DFT results

formula; method; remark; induced surface stress [N/m]
−0.5%-strained Si(111) with a mixed 2:1 I/H termination; PBEsol; counted from the hydrogen-terminated face; -0.547
⅔ CN + ⅓ As on the C face of 3C-SiC(111) at −0.5% strain; our DFT code (LDA); counted from the hydrogen-terminated face; -6.38
−3% strained C-terminated 3C-SiC(111) surface functionalized with ⅔ NC and ⅓ As; our DFT code (LDA); counted from the hydrogen-terminated face; -5.54
Ge(111) with 1/3 ML each of As, F and Sb under +3% strain; PBEsol; counted from the hydrogen-terminated face; 0.223
⅔ H + ⅓ OLi on the Si face of 3C-SiC(111) at −0.5% strain; PBEsol; counted from the hydrogen-terminated face; 0.0736
⅔ F + ⅓ Br on the Si face of 3C-SiC(111) at +2.5% strain; PBEsol; counted from the hydrogen-terminated face; -0.544
3C-SiC(111) (C face, coverage θ_CN = θ_H = θ_SiH3 = 1/3, strain +0.8%); PBEsol; counted from the hydrogen-terminated face; -0.849
Si-face 3C-SiC(111) with mixed Cl/H/NH2 termination (1/3 ML each); our DFT code (LDA); counted from the hydrogen-terminated face; -0.896
(111)-oriented silicon with a mixed monolayer (⅓ Br, ⅔ CH3) under an applied strain of −2%; PBEsol; counted from the hydrogen-terminated face; -0.320
Si-terminated (111) surface of zinc-blende SiC with coverages θ_F = 2/3 and θ_OH = 1/3; VASP (PBE); counted from the hydrogen-terminated face; -0.120
−0.5% strained Si-terminated 3C-SiC(111) surface functionalized with ⅔ CN and ⅓ Sb; our DFT code (LDA); counted from the hydrogen-terminated face; -5.18
Si-face 3C-SiC(111) terminated with 2/3 F and 1/3 Cl; VASP (PBE); counted from the hydrogen-terminated face; -0.823
(111) diamond surface with 2/3 ML H and 1/3 ML Br coverage at a strain of −2%; PBEsol; counted from the hydrogen-terminated face; -1.01
(111)-oriented silicon with a mixed monolayer (⅓ CN, ⅔ Cl) under an applied strain of −2%; our DFT code (LDA); counted from the hydrogen-terminated face; -0.0618
−2.3% strained Si-terminated 3C-SiC(111) surface functionalized with ⅔ CN and ⅓ Br; PBEsol; counted from the hydrogen-terminated face; -4.75
(111)-oriented silicon with a mixed monolayer (⅓ F, ⅔ OCH3) under an applied strain of +1%; PBEsol; counted from the hydrogen-terminated face; -0.473
Si(111) with 1/3 ML each of H, OH and SH under +2% strain; PBEsol; counted from the hydrogen-terminated face; 0.208
Si(111) functionalized with 1/3 ML each of CH3, Cl and SiH3 under −1% strain; our DFT code (LDA); counted from the hydrogen-terminated face; -0.125
H/SiH3-modified Si(111) (θ_H = 2/3, θ_SiH3 = 1/3); PBEsol; counted from the hydrogen-terminated face; 0.0616
⅔ H + ⅓ OH on diamond (111) at −1.5% strain; our DFT code (LDA); counted from the hydrogen-terminated face; -0.240
Si(111) with mixed H/I/OH termination (1/3 ML each) under −2% strain; VASP (PBE); counted from the hydrogen-terminated face; -0.0317